BaRuIrAs2, (100) film, about 8 Å thick | MGGAC | density of states within about 0.2 eV of the Fermi level: 0.508 states/eV per atom
YRh2B2C, (100) film, about 8 Å thick, with Ir for the outermost Rh | r²SCAN | density of states within about 0.2 eV of the Fermi level: 0.322 states/eV per atom
r-TiAl2(001) surface, 18.1 Å film | GGA-PBEsol | density of states within about 0.2 eV of the Fermi level: 0.446 states/eV per atom
Co2PtSi2, (100) film, about 13 Å thick (on the ordered crystal's own axes), with Ir for the outermost Co | GGA-PBEsol | density of states within about 0.2 eV of the Fermi level: 0.645 states/eV per atom
Y6Al2O(111) surface in Fm-3m, cubic, 16.4 Å film | r²SCAN | density of states within about 0.2 eV of the Fermi level: 1.046 states/eV per atom
LaFe2PN in Cmcm, (100) surface, 7.5 Å film | GGA-PBEsol | density of states within about 0.2 eV of the Fermi level: 0.912 states/eV per atom
ScVB4, (11-20) film, about 8 Å thick, with Lu for the outermost Sc | HSE06 | density of states within about 0.2 eV of the Fermi level: 0.234 states/eV per atom
TaAl in I41/amd, (101) surface, 10.7 Å film | optB88-vdW | density of states within about 0.2 eV of the Fermi level: 0.675 states/eV per atom
CaAuGa in Imm2, orthorhombic | WC | density of states within about 0.2 eV of the Fermi level: 0.497 states/eV per atom
Sc4RhPd2Ga(10-10) surface in R-3m, rhombohedral, 6.7 Å film | r²SCAN | density of states within about 0.2 eV of the Fermi level: 0.724 states/eV per atom
Po in R-3m, (0001) surface, 12.6 Å film | HSE06 (remark: doubtful) | density of states within about 0.2 eV of the Fermi level: 0.711 states/eV per atom
Pd4Ag(001) surface in Immm, orthorhombic, 6.9 Å film | HISS | density of states within about 0.2 eV of the Fermi level: 0.653 states/eV per atom
TaNbSn(100) surface in I4mm, tetragonal, 8.8 Å film | HSE06 | density of states within about 0.2 eV of the Fermi level: 0.509 states/eV per atom
NbMnRuIr(110) surface in F-43m, cubic, 6.5 Å film | TM | density of states within about 0.2 eV of the Fermi level: 0.748 states/eV per atom | spin polarisation near the Fermi level: 25.46 % | largest spin moment on one atom: 3.835 μB
Sc3GeS2 in Immm | r²SCAN | density of states within about 0.2 eV of the Fermi level: 0.299 states/eV per atom
Sc6Te3SeS2 in C2/m, (010) surface, 17.4 Å film | r²SCAN | density of states within about 0.2 eV of the Fermi level: 0.618 states/eV per atom